Computed values

| formula | functional | remark | energy per atom referenced to the P3m1 structure [meV atom⁻¹] |
|---|---|---|---|
| wurtzite SiC | LDA | doubtful: it includes the strain energy of another functional's geometry | 4.73 |
| 2H-SiGe | revTPSS | - | 18.47 |